Crystal & Case & Method & Remark & Nuclear quadrupole coupling constant C_Q of ¹⁷O [MHz] & η (EFG) \\
\hline
amorphous InGaO_x (In/Ga = 1/1) & O atom (bonded to 2 In and 1 Ga; 2.90 Å from the defect) at an O vacancy holding one H (charge +1; as H on metal; the missing O was bonded to 1 In and 2 Ga; nearest metals Ga at 1.9 Å, In at 2.3 Å, Ga at 2.8 Å, In at 3.5 Å and In at 3.6 Å) & r²SCAN & such values missed their lab check; a learned potential made the glass & 3.05 & 0.47 \\